* SiH2N(C(CH3)(NCH3))(CH3) adsorbed on Ru/Si-terminated CsCl-type RuSi(110): rev-vdW-DF2 Bader charge on the adsorbate (net) -0.09 e, adsorption-induced work function change at a coverage of one adsorbate per 0.97 nm² -1.73 eV, highest-frequency harmonic mode of the adsorbate 3096 cm-1